HSE06 on r2SCAN geometries gives ZnO:H (P6₃mc) with [H] = 8.8×10²⁰ cm⁻³ (2.08% of O sites) (neutral dopant in a 3m configuration, repeated periodically, cell clamped at the dopant-free r2SCAN lattice, SO coupling ignored) (remark: not checked against measurements; another form is close in energy, and other methods may prefer it) an impurity scattering potential for electrons (rms matrix element times cell volume) at q = 0.60 Å⁻¹ and 1.05 eV from the conduction band edge of 170 eV Å³.
TASK on r2SCAN geometries gives rhombohedral (R3m) InGaZnO4 in which 6.25% of the In is replaced by Ge ([Ge] = 7.7×10²⁰ cm⁻³) (crystal with separate Ga and Zn layers, neutral dopants in a periodic supercell, undoped r2SCAN lattice parameters, without SOC) (remark: not checked against measurements) an impurity scattering potential for electrons (rms matrix element times cell volume) at q = 0.60 Å⁻¹ and 1.09 eV from the conduction band edge of 49 eV Å³.
DFT-r2SCAN predicts that Te-doped Si3Ge (P-4m2, 1.5×10²¹ cm⁻³, 12.5% of Ge sites substituted) (chemically ordered alloy, periodic neutral impurities, r2SCAN lattice of the undoped host, spin-orbit coupling neglected) (remark: not checked against measurements) has an impurity scattering potential for electrons (rms matrix element times cell volume) at q = 1.14 Å⁻¹ and 0.20 eV from the conduction band edge of 160 eV Å³.
DFT-r2SCAN gives H-doped SnO2 (P42/mnm, 2.08% of O sites substituted, 1.1×10²¹ cm⁻³) (non-SOC calculation, ordered array of neutral impurities, host at its undoped r2SCAN lattice constants) (remark: not checked against measurements) an impurity scattering potential for electrons (rms matrix element times cell volume) at q = 0.65 Å⁻¹ and 1.50 eV from the conduction band edge of 200 eV Å³.
TASK on r2SCAN geometries predicts that SiGe (F-43m) with Bi replacing 3.12% of the Ge atoms (7.3×10²⁰ cm⁻³) (chemically ordered alloy, periodic neutral impurities, r2SCAN lattice of the undoped host, spin-orbit coupling neglected) (remark: not checked against measurements) has an impurity scattering potential for electrons (rms matrix element times cell volume) at q = 0.57 Å⁻¹ and 0.04 eV from the conduction band edge of 40 eV Å³.
DFT-r2SCAN predicts that GaAs (F-43m) with Si replacing 1.56% of the Ga atoms (3.4×10²⁰ cm⁻³) (non-SOC calculation, ordered array of neutral impurities, host at its undoped r2SCAN lattice constants) (remark: not checked against measurements) has an impurity scattering potential for electrons (rms matrix element times cell volume) at q = 0.96 Å⁻¹ and 0.43 eV from the conduction band edge of 100 eV Å³.
HSE06 on r2SCAN geometries gives the Fd-3m germanium host with bismuth impurities at 3.12% occupancy of the Ge site (1.4×10²¹ cm⁻³) (periodic dopants in the neutral charge state, undoped r2SCAN lattice vectors, spin-orbit effects omitted, bottom of the conduction band taken at L) (remark: not checked against measurements) an impurity scattering potential for electrons (rms matrix element times cell volume) at q = 1.11 Å⁻¹ and 0.03 eV from the conduction band edge of 50 eV Å³.
TASK on r2SCAN geometries predicts that bulk ZnO (P63mc) in which lutetium occupies 2.78% of the zinc positions (impurity density 1.2×10²¹ cm⁻³) (non-SOC calculation, ordered array of neutral impurities, host at its undoped r2SCAN lattice constants) (remark: not checked against measurements) has an impurity scattering potential for electrons (rms matrix element times cell volume) at q = 0.60 Å⁻¹ and 1.05 eV from the conduction band edge of 29 eV Å³.